Na2O3Si (space group Cmc2_1, #36) by r2SCAN+rVV10 -> density 2.68 g/cm³, energy above competing phases -47 meV/atom, cohesive energy 5.19 eV/atom [experiment: density 2.61 g/cm³ (298 K)]
STl2 (space group P-3m1, #164) by r2SCAN+rVV10 -> shear modulus 9 GPa, Young's modulus 23 GPa
CsMnF4 (space group Pbam) by r2SCAN+U+rVV10 -> formation energy -2.98 eV/atom
CaSnO2(OH)2 (space group P21/c) by DFT (PBE) -> formation energy -1.78 eV/atom
Cs2PdO2 (space group C2/m), no spin by r2SCAN+rVV10 -> theoretical least direct gap 1.22 eV
Fe5V3O12 (space group C2) by r2SCAN+U -> largest atomic moment 3.89 μB, magnetisation 0.05 T, lead of parallel spins over the best other order -194 meV per magnetic atom
BaSbSr (space group I4/mmm, #139), element: F by r2SCAN+rVV10 -> size of the change of volume for each F atom added 7.0 Å³
MnO (space group R-3m, #166) by DFT (PBE) -> magnetic moment 0.00 μB/atom